r2SCAN with spin–orbit coupling predicts that electron carriers in Cu2 Se2 Si1 Te2 Zn1 (Fmm2, #42) (remark: The undoped crystal's own electrons and holes change the coefficient by 10 μV/K or more up to 10¹⁸ per cm³ at 600 K and up to 10¹⁹ at 900 K, and the second set's often at heavier doping and lower temperature too. Those values hang on the gap, and on giving electrons and holes the same relaxation time. r2SCAN usually makes a gap too narrow. HSE06 gives these bands a gap of 0.85 eV) has a thermoelectric power (TEP) at 900 K with doping of 1e+18 per cubic centimetre of -94 μV/K, a thermoelectric power (TEP) at 900 K with doping of 1e+19 per cubic centimetre of -194 μV/K and a thermoelectric power (TEP) at 900 K with doping of 1e+20 per cubic centimetre of -143 μV/K. HSE06 with spin–orbit coupling predicts that electrons in Mg2ZnTeO6 (R3) has a thermoelectric power (TEP) at 900 K with doping of 1e+18 per cubic centimetre of -513 μV/K, a thermoelectric power (TEP) at 900 K with doping of 1e+19 per cubic centimetre of -317 μV/K and a thermoelectric power (TEP) at 900 K with doping of 1e+20 per cubic centimetre of -140 μV/K. r2SCAN with spin–orbit coupling predicts that valence-band holes in YRhGe2 (yttrium rhodium germanide) (Immm, #71) (remark: The undoped crystal's own electrons and holes change the coefficient by 10 μV/K or more up to 10²¹ per cm³ at 300 K, up to 10²¹ at 600 K and up to 10²¹ at 900 K, and the second set's often at heavier doping and lower temperature too. Those values, of which some even have their sign reversed, hang on the overlap, and on giving electrons and holes the same relaxation time) has a thermoelectric power (TEP) at 900 K with doping of 1e+18 per cubic centimetre of -7 μV/K, a thermoelectric power (TEP) at 900 K with doping of 1e+19 per cubic centimetre of -7 μV/K, a thermoelectric power (TEP) at 900 K with doping of 1e+20 per cubic centimetre of -7 μV/K and a thermoelectric power (TEP) at 900 K with doping of 1e+21 per cubic centimetre of -5 μV/K. r2SCAN with spin–orbit coupling gives electron carriers in kesterite Cu2ZnGeTe4 (remark: The undoped crystal's own electrons and holes change the coefficient by 10 μV/K or more up to 10¹⁹ per cm³ at 300 K, up to 10²⁰ at 600 K and up to 10²⁰ at 900 K, and the second set's often at heavier doping and lower temperature too. Those values hang on the overlap, and on giving electrons and holes the same relaxation time. r2SCAN can close a real gap. HSE06 gives these bands a gap of 0.37 eV) a thermoelectric power (TEP) at 900 K with doping of 1e+18 per cubic centimetre of -6 μV/K, a thermoelectric power (TEP) at 900 K with doping of 1e+19 per cubic centimetre of -14 μV/K, a thermoelectric power (TEP) at 900 K with doping of 1e+20 per cubic centimetre of -75 μV/K and a thermoelectric power (TEP) at 900 K with doping of 1e+21 per cubic centimetre of -82 μV/K. r2SCAN with spin–orbit coupling predicts that valence-band holes in La6UO12 (lanthanum uranium oxide) (R-3, #148) (remark: The holes are so heavy that they may hop rather than move in bands, which the calculation assumes) has a thermoelectric power (TEP) at 900 K with doping of 1e+18 per cubic centimetre of 854 μV/K, a thermoelectric power (TEP) at 900 K with doping of 1e+19 per cubic centimetre of 655 μV/K, a thermoelectric power (TEP) at 900 K with doping of 1e+20 per cubic centimetre of 456 μV/K and a thermoelectric power (TEP) at 900 K with doping of 1e+21 per cubic centimetre of 256 μV/K. r2SCAN with spin–orbit coupling gives valence-band holes in Be1 Li2 O4 Si1 (Pc, #7) a thermoelectric power (TEP) at 900 K with doping of 1e+18 per cubic centimetre of 848 μV/K, a thermoelectric power (TEP) at 900 K with doping of 1e+19 per cubic centimetre of 650 μV/K, a thermoelectric power (TEP) at 900 K with doping of 1e+20 per cubic centimetre of 452 μV/K and a thermoelectric power (TEP) at 900 K with doping of 1e+21 per cubic centimetre of 257 μV/K. HSE06 with spin–orbit coupling gives valence-band holes in Al1 La3 Mg1 O8 Sr1 (Amm2, #38) a thermoelectric power (TEP) at 900 K with doping of 1e+18 per cubic centimetre of 816 μV/K, a thermoelectric power (TEP) at 900 K with doping of 1e+19 per cubic centimetre of 618 μV/K, a thermoelectric power (TEP) at 900 K with doping of 1e+20 per cubic centimetre of 420 μV/K and a thermoelectric power (TEP) at 900 K with doping of 1e+21 per cubic centimetre of 226 μV/K. r2SCAN with spin–orbit coupling gives valence-band holes in Sc2WO6 (scandium tungsten oxide) (P321, #150) (remark: The holes are so heavy that they may hop rather than move in bands, which the calculation assumes) a thermoelectric power (TEP) at 900 K with doping of 1e+18 per cubic centimetre of 870 μV/K, a thermoelectric power (TEP) at 900 K with doping of 1e+19 per cubic centimetre of 672 μV/K, a thermoelectric power (TEP) at 900 K with doping of 1e+20 per cubic centimetre of 473 μV/K and a thermoelectric power (TEP) at 900 K with doping of 1e+21 per cubic centimetre of 276 μV/K. r2SCAN with spin–orbit coupling predicts that valence-band holes in Bi2 O5 Te1 (Aem2, #39) has a thermoelectric power (TEP) at 900 K with doping of 1e+18 per cubic centimetre of 703 μV/K, a thermoelectric power (TEP) at 900 K with doping of 1e+19 per cubic centimetre of 505 μV/K, a thermoelectric power (TEP) at 900 K with doping of 1e+20 per cubic centimetre of 308 μV/K and a thermoelectric power (TEP) at 900 K with doping of 1e+21 per cubic centimetre of 121 μV/K. HSE06 with spin–orbit coupling gives holes in Sb2AsSe2 (C2/m) a thermoelectric power (TEP) at 900 K with doping of 1e+18 per cubic centimetre of -79 μV/K, a thermoelectric power (TEP) at 900 K with doping of 1e+19 per cubic centimetre of 104 μV/K, a thermoelectric power (TEP) at 900 K with doping of 1e+20 per cubic centimetre of 179 μV/K and a thermoelectric power (TEP) at 900 K with doping of 1e+21 per cubic centimetre of 79 μV/K. r2SCAN with spin–orbit coupling predicts that valence-band holes in Ba3Ta2S8 (barium tantalum sulfide) (P2/m, #10) (remark: The undoped crystal's own electrons and holes change the coefficient by 10 μV/K or more up to 10¹⁸ per cm³ at 900 K, and the second set's often at heavier doping and lower temperature too. Those values hang on the gap, and on giving electrons and holes the same relaxation time. r2SCAN usually makes a gap too narrow. HSE06 gives these bands a gap of 1.36 eV) has a thermoelectric power (TEP) at 900 K with doping of 1e+18 per cubic centimetre of 374 μV/K, a thermoelectric power (TEP) at 900 K with doping of 1e+19 per cubic centimetre of 466 μV/K, a thermoelectric power (TEP) at 900 K with doping of 1e+20 per cubic centimetre of 279 μV/K and a thermoelectric power (TEP) at 900 K with doping of 1e+21 per cubic centimetre of 132 μV/K. HSE06 with spin–orbit coupling gives holes in BaBi2Ta2O9 (I4/mmm) a thermoelectric power (TEP) at 900 K with doping of 1e+18 per cubic centimetre of 793 μV/K, a thermoelectric power (TEP) at 900 K with doping of 1e+19 per cubic centimetre of 595 μV/K, a thermoelectric power (TEP) at 900 K with doping of 1e+20 per cubic centimetre of 398 μV/K and a thermoelectric power (TEP) at 900 K with doping of 1e+21 per cubic centimetre of 208 μV/K.